Calculated properties

Ag2ZnSnS4 in I-42m; r²SCAN's bands fitted to HSE06's (with spin-orbit coupling); energy gap Eg of the band structure used, at the HSE06+SOC level: 1.33 eV
BaMg₂BiSb in P3m1, temperature: 300, bands: hse06, carriers: electrons, doping: 19; r²SCAN's bands fitted to HSE06's (with spin-orbit coupling); energy gap Eg of the band structure used, at the HSE06+SOC level: 0.75 eV
BeSnAsP in Cc; r²SCAN's bands fitted to HSE06's (with spin-orbit coupling); energy gap Eg of the band structure used, at the HSE06+SOC level: 1.33 eV
mercury(II) sulfide in C2/c, temperature: 900, bands: hse06, carriers: electrons, doping: 19; r²SCAN's bands fitted to HSE06's (with spin-orbit coupling); energy gap Eg of the band structure used, at the HSE06+SOC level: 2.30 eV
Cu₂CdSiTe₂Se₂ in Fmm2; r²SCAN's bands fitted to HSE06's (with spin-orbit coupling); energy gap Eg of the band structure used, at the HSE06+SOC level: 1.08 eV
Ba4Bi2Te in I-42d, temperature: 600, bands: hse06, carriers: electrons, doping: 19; r²SCAN's bands fitted to HSE06's (with spin-orbit coupling); energy gap Eg of the band structure used, at the HSE06+SOC level: 0.95 eV
K₄Sn₂Sb₂BrCl in R3m, temperature: 600, bands: hse06, carriers: electrons, doping: 19; r²SCAN's bands fitted to HSE06's (with spin-orbit coupling); energy gap Eg of the band structure used, at the HSE06+SOC level: 1.53 eV
half-Heusler ZrRuTe, temperature: 900, bands: hse06, carriers: holes, doping: 19; r²SCAN's bands fitted to HSE06's (with spin-orbit coupling); energy gap Eg of the band structure used, at the HSE06+SOC level: 1.70 eV
Cu2HfSe3 in C2/m, temperature: 900, bands: hse06, carriers: holes, doping: 19; r²SCAN's bands fitted to HSE06's (with spin-orbit coupling); energy gap Eg of the band structure used, at the HSE06+SOC level: 1.32 eV
NaAgIn2Se4 in R-3m, temperature: 600, bands: hse06, carriers: holes, doping: 19; r²SCAN's bands fitted to HSE06's (with spin-orbit coupling); energy gap Eg of the band structure used, at the HSE06+SOC level: 0.71 eV
KSnSb in P3m1, temperature: 600, bands: hse06, carriers: electrons, doping: 19; r²SCAN's bands fitted to HSE06's (with spin-orbit coupling); energy gap Eg of the band structure used, at the HSE06+SOC level: 0.62 eV
Na₃HTe in Pnma; r²SCAN's bands fitted to HSE06's (with spin-orbit coupling); energy gap Eg of the band structure used, at the HSE06+SOC level: 3.10 eV
Pb₇Bi₄Te₁₁Se₂ in P1̄, temperature: 600, bands: hse06, carriers: electrons, doping: 19; r²SCAN's bands fitted to HSE06's (with spin-orbit coupling); energy gap Eg of the band structure used, at the HSE06+SOC level: 0.39 eV
LaCuTeSe in P21/c; r²SCAN's bands fitted to HSE06's (with spin-orbit coupling); energy gap Eg of the band structure used, at the HSE06+SOC level: 0.81 eV
PbSn₂TeSe₂ in Pnma, temperature: 600, bands: hse06, carriers: electrons, doping: 19; r²SCAN's bands fitted to HSE06's (with spin-orbit coupling); energy gap Eg of the band structure used, at the HSE06+SOC level: 0.62 eV
ScAsTe₃ in C2/m, temperature: 600, bands: hse06, carriers: holes, doping: 19; r²SCAN's bands fitted to HSE06's (with spin-orbit coupling); energy gap Eg of the band structure used, at the HSE06+SOC level: 0.32 eV
zirconium(II) bromide in P6₃/mmc, temperature: 600, bands: hse06, carriers: electrons, doping: 19; r²SCAN's bands fitted to HSE06's (with spin-orbit coupling); energy gap Eg of the band structure used, at the HSE06+SOC level: 1.06 eV
Sr₄Sb₂Te in I4̄2d, temperature: 300, bands: hse06, carriers: electrons, doping: 19; r²SCAN's bands fitted to HSE06's (with spin-orbit coupling); energy gap Eg of the band structure used, at the HSE06+SOC level: 1.76 eV
BaCdSnP₂ in R3̄m, temperature: 600, bands: hse06, carriers: holes, doping: 19; r²SCAN's bands fitted to HSE06's (with spin-orbit coupling); energy gap Eg of the band structure used, at the HSE06+SOC level: 0.46 eV
Mg₃BiSb₅ in I2₁2₁2₁; r²SCAN's bands fitted to HSE06's (with spin-orbit coupling); energy gap Eg of the band structure used, at the HSE06+SOC level: 1.07 eV
GeSbSe in Pnna, temperature: 600, bands: hse06, carriers: electrons, doping: 19; r²SCAN's bands fitted to HSE06's (with spin-orbit coupling); energy gap Eg of the band structure used, at the HSE06+SOC level: 1.41 eV
Bi₄CoRh₃Te₄ in R3, temperature: 600, bands: hse06, carriers: holes, doping: 19; r²SCAN's bands fitted to HSE06's (with spin-orbit coupling); energy gap Eg of the band structure used, at the HSE06+SOC level: 0.28 eV
Sr₄Sb₂Se in I4̄2d, temperature: 300, bands: hse06, carriers: electrons, doping: 19; r²SCAN's bands fitted to HSE06's (with spin-orbit coupling); energy gap Eg of the band structure used, at the HSE06+SOC level: 1.57 eV
Ag₂AuTaTe₄ in P4̄2m, temperature: 600, bands: hse06, carriers: holes, doping: 19; r²SCAN's bands fitted to HSE06's (with spin-orbit coupling); energy gap Eg of the band structure used, at the HSE06+SOC level: 1.53 eV
CdSb2Te4 in R-3m, temperature: 600, bands: hse06, carriers: holes, doping: 19; r²SCAN's bands fitted to HSE06's (with spin-orbit coupling); energy gap Eg of the band structure used, at the HSE06+SOC level: 0.40 eV
PdSnS in P213, temperature: 600, bands: hse06, carriers: holes, doping: 19; r²SCAN's bands fitted to HSE06's (with spin-orbit coupling); energy gap Eg of the band structure used, at the HSE06+SOC level: 0.31 eV
NaPbLaTe₃ in Imm2, temperature: 600, bands: hse06, carriers: holes, doping: 19; r²SCAN's bands fitted to HSE06's (with spin-orbit coupling); energy gap Eg of the band structure used, at the HSE06+SOC level: 1.62 eV
NaGaBiSb₃ in Pnma, temperature: 600, bands: hse06, carriers: electrons, doping: 19; r²SCAN's bands fitted to HSE06's (with spin-orbit coupling); energy gap Eg of the band structure used, at the HSE06+SOC level: 0.25 eV
ZnCo₂Se₄ in Fd3̄m, temperature: 600, bands: hse06, carriers: electrons, doping: 19; r²SCAN's bands fitted to HSE06's (with spin-orbit coupling); energy gap Eg of the band structure used, at the HSE06+SOC level: 0.89 eV
Sr₃LaBi₃ in P2₁3, temperature: 600, bands: hse06, carriers: electrons, doping: 19; r²SCAN's bands fitted to HSE06's (with spin-orbit coupling); energy gap Eg of the band structure used, at the HSE06+SOC level: 0.54 eV
Mg2HgZnSb4 in P21, temperature: 600, bands: hse06, carriers: electrons, doping: 19; r²SCAN's bands fitted to HSE06's (with spin-orbit coupling); energy gap Eg of the band structure used, at the HSE06+SOC level: 0.39 eV
ordered In₀.₅Ga₀.₅Te in Pm; r²SCAN's bands fitted to HSE06's (with spin-orbit coupling); energy gap Eg of the band structure used, at the HSE06+SOC level: 0.56 eV